Simulation summary

Crystal, System, Theory, Remark, Cl_Cu–V_Cu pair migration barrier along [-101] [eV], Cl_Cu–V_Cu pair migration barrier along [1-21] [eV]
"diffusion of Cl along the Cu(111)–TaN(0001) coincidence boundary, with N-terminated WC-type TaN", "matched at 4:3 surface cells, rotated by 30°, TaN strained by -0.6% and -0.6%", DFT-r2SCAN, this method missed its lab check; an idealized interface, 0.87, 0.87